compound  system  method  remark  result
bare NiSi (010) substrate (Pnma axes, b < a, c)  N atom (in C8H24N4Ta; bonded to 2 C and Ta, and to Si of the surface) of reacted Ta(NMe2)5 (split into C8H24N4Ta (on Ni and Si) and C2H6N (on Ni and Si)), coverage = 0.44/nm2  PBEsol ΔSCF on r2SCAN+rVV10 geometries  its lab check passed, but had no case like this; the thin slab distorts; the surface is metastable, as it has a lower form; other products may be lower  core-level N 1s binding energy (from the Fermi level, calibrated to one measured line) 399.84 eV
Si3Ge:Tl (P-4m2, [Tl] = 3.8×10²⁰ cm⁻³, 3.12% of Ge sites)  neutral dopants arranged periodically in an ordered alloy, fixed undoped r2SCAN cell, without spin-orbit interaction  HSE06 on r2SCAN geometries  not checked against measurements  Fermi level below the valence band edge (undoped host with as many holes in jellium) 0.186 eV
Zn vacancy with added 2 H near the interface of amorphous HfO2 on amorphous InGaZn4O7  d_int = 2.2 Å (in a-InGaZn4O7, from interface #1)  r²SCAN  one site in one model; includes a wider rearrangement of the stack; binding against interstitial H probably comes from the glass's unlike sites, not an attraction; not checked against measurements  binding energy (positive if bound) relative to 2 separate atoms of interstitial H 5.8 Å into the amorphous InGaZn4O7 (Fermi level at mid-gap of amorphous InGaZn4O7) 1.69 eV
aqueous-phase deprotonation step [Pt(SO4)(H2O)3] → [Pt(SO4)(OH)(H2O)2]⁻ + H⁺  ligand, in any protonation state: sulfate  LC-ωPBE-D3(BJ)/SMD//B3LYP-D4 with no outer waters and a literature proton hydration energy  the same calculation in ωB97M-V/SMD missed its lab check; the method's mean absolute error on like measurements is 4.1 log units  pKa at 25 °C 4.2
H-modified Mo(110) (14.3 H nm⁻² added to the bare surface)  recoil ejection of Mo from the surface, outward normal kick, Mo site with 10 Mo-Mo and 3 Mo-H bonds to the surface, 1.08 Å down from the uppermost atom, 0.84 nm² surface cell at 0 K  PBEsol on r2SCAN geometries  the same calculation in r2SCAN missed its lab check on differences between elements' cohesive energies  frozen-atom removal energy (to take neutral Mo far away with every atom frozen) 9.55 eV
non-crystalline In-Ga oxide of metal composition In:Ga = 3:1  In atom (with a share of the trapped electrons; neighbours O at 2.06, 2.08, 2.20 and 2.24 Å; nearest metal In at 3.01 Å; 1.96 Å from the defect) at an O vacancy (charge 0; the missing O was bonded to 3 In and 1 Ga; nearest metals In at 1.7 Å, In at 2.0 Å, Ga at 2.4 Å, In at 2.7 Å and In at 3.6 Å)  LAK on r2SCAN geometries  such values missed their lab check, which had only other elements; a learned potential made the glass; the sign means little, as η is near 1  quadrupole coupling C_Q of ¹¹⁵In 200 MHz; field-gradient asymmetry η 0.76
non-crystalline Ga-Zn oxide of metal composition Ga:Zn = 1:1  O atom (neighbours Ga at 1.86 Å (which has 4 O), Ga at 1.89 Å (4 O), Zn at 1.97 Å (4 O)), melt-quench model no. 8, without defects  r2SCAN ΔSCF  not checked against measurements; a learned potential made the glass  core-level O 1s binding-energy shift (relative to its element's mean in the defect-free film) 0.39 eV
individual Rh atom on the (110) surface of Nb  -  r2SCAN+rVV10  -  distance to the nearest Nb atom (at the easiest hop's saddle) 2.40 Å; height above the clean surface's outermost atom (at the easiest hop's saddle) 1.82 Å; Bader charge (at the easiest hop's saddle) -0.89 e; magnitude of its Hirshfeld spin moment (at the easiest hop's saddle) 0.00 μB
RhCl(CO)2* dissociation into RhCl(CO)* and CO* on Rh(111) with 5.0 preadsorbed C2H5 per nm²  in-plane cell area 1.01 nm²  harmonic transition-state theory on rev-vdW-DF2  this method missed its lab check on clean surfaces' barriers; the layer rearranges into a higher form than its reference, and a lower one may exist; the saddle has no imaginary mode on a rigid slab; may be too fast, as any rise to the separated fragments isn't counted  log10 of the forward rate constant in s⁻¹ (200 °C) 12.2; log10 of the forward rate constant in s⁻¹ (300 °C) 12.3; log10 of the forward rate constant in s⁻¹ (400 °C) 12.3
SiO2 (amorphous, surface OH: 4.1 nm⁻²)  band of the Si-O stretch of OH bonded to Si (2 modes per cell) at the reacting site after the step O-H* + Si(nPr)(OMe)3 → O-Si(nPr)(OMe)2* + MeOH, in-plane cell area of 1.5 nm²  GGA-PBEsol  such values missed their lab check in r2SCAN+rVV10; one small patch, and a learned potential made the glass; another conformer than in r2SCAN+rVV10; the product may have lower forms; less sure, as it couples to atoms that were held  harmonic wavenumber (intensity-weighted mean) 947 cm-1
CoCl2* → CoCl* + Cl* over Si-terminated CoSi2(111) in the presence of 5.4 CH3 per nm²  in-plane cell area 1.12 nm²  r2SCAN+rVV10//rev-vdW-DF2  this method puts whole depositions too far uphill; the surface itself rearranges; the layer rearranges into a lower form than its reference  reaction energy (each species adsorbed separately) -0.24 eV
BaTiO3–BaZrO3 perovskite superlattice with (110) orientation  2 and 2 cation planes in turn, stress-free, space group Pma2, pseudocubic axes a ≤ b, single domain at 0 K and fixed strain  LDA  the same calculation in r2SCAN+rVV10 missed its lab check; the cell is polar, so this may be a frozen ferroelectric's response  mean static permittivity 64.9; static permittivity normal to the layers 75.4; static permittivity along a 81.5; static permittivity along b 81.5; static permittivity along c 31.7
α-AlF3(01-12) at its fivefold site  ligand transfer F* + CCl4 → Cl* + CFCl3, which hands Cl to a top Al atom (originally bonded to 5 F), 1.92 nm² cell  rev-vdW-DF2//r2SCAN+rVV10  not checked against measurements; the ligand ends on another atom  reaction energy (from the separated reactants to the separated products) 0.18 eV; desorption energy of the gaseous product 0.10 eV
ZB InP  Au_In, q = -2  r2SCAN + T-matrix  not checked against measurements; the defect's scattering is probably a little low; a charged defect's resonance can depend on the cell's size  lowest resonant phonon-scattering frequency (sharp or broad, from the scattering phase shifts) 1.2 THz
reaction Si(OH)3(OCH2CH3) + H3PO4 → CH3CH2OH + Si(OH)3(OP(O)(OH)2) in water  undissociated solutes at 1 mol L⁻¹ in pure water, no explicit solvent molecules  ωB97M-V/SMD//B3LYP-D4  checked against only a few measurements  Gibbs energy of reaction at 25 °C -2.0 kJ/mol; electronic energy of reaction -9.5 kJ/mol
activated complex in the gas-phase protolytic reaction between In(CH3)3 and CH3SH that yields In(CH3S)(CH3)2 and CH4  on the singlet surface  ωB97X-D3(BJ)  -  In-C distance (breaking bond) 2.36 Å; In-C Mayer bond order (breaking bond) 0.59; H-S distance (breaking bond) 1.58 Å; H-S Mayer bond order (breaking bond) 0.57; In-S distance (forming bond) 2.62 Å; In-S Mayer bond order (forming bond) 0.49